First-principles data

| Crystal | Symmetry | Case | Functional | Remark | Formation energy E_f [eV] |
|---|---|---|---|---|---|
| La2CoCrO6 | R-3 | neutral La vacancy, 40-atom cell, from the pure elements | DFT-r2SCAN | doubtful: it includes the strain energy of another functional's geometry | 8.40 |
| In5ZnTe8 | C2 | neutral point defect F_i, pure-element reservoirs, 28-atom supercell | SevenNet-0 (machine-learned potential) | - | -2.82 |
| ordered KSbSe0.5Te1.5 | P1 | neutral point defect V_Sb (site 1 of 2), pure-element reservoirs, 32-atom supercell | DFT-r2SCAN | doubtful: it includes the strain energy of another functional's geometry | 1.88 |
| AlInCaS4 | Cmcm | neutral point defect H_i, pure-element reservoirs, 28-atom supercell | DFT-HSE06 | doubtful: it includes the strain energy of another functional's geometry | 1.46 |
| Ag7Rh | Fm-3m | neutral point defect V_Ag (next to 12 Ag), supercell of 32 atoms, under silver-rich conditions | optB88-vdW | doubtful: it includes the strain energy of another functional's geometry | 0.69 |
| LiSc2NbO6 | R3 | neutral Sc vacancy (site 2 of 2), 40-atom cell, from the pure elements | WC | doubtful: it includes the strain energy of another functional's geometry | 13.77 |
| Pd4Sr3Sb4 | Pmmm | neutral point defect Pd_Sb (10-fold site), pure-element reservoirs, 33-atom supercell | DFT-r2SCAN | - | 1.61 |
| CuAu3Ba2 | Fmmm | neutral point defect V_Au (site 2 of 2), pure-element reservoirs, 36-atom supercell | BEEF-vdW | doubtful: it includes the strain energy of another functional's geometry | 1.14 |
| In2Sc6N | Fm-3m | neutral point defect Kr_i, pure-element reservoirs, 36-atom supercell | PET-OMAD-S (machine-learned potential) | - | 5.85 |
| IrZnF6 | R-3 | neutral point defect Zn_Ir, pure-element reservoirs, 32-atom supercell | MACE-MPA-0 (machine-learned potential) | - | -1.69 |
| ordered In0.875Ga0.125P0.875Sb0.125 | Cm | neutral point defect In_i, pure-element reservoirs, 32-atom supercell | r2SCAN+D4 | doubtful: it includes the strain energy of another functional's geometry | 3.20 |
| AgCsC2 | P42/mmc | neutral point defect H_i, pure-element reservoirs, 32-atom supercell | DFT (LDA) | doubtful: it includes the strain energy of another functional's geometry | 0.86 |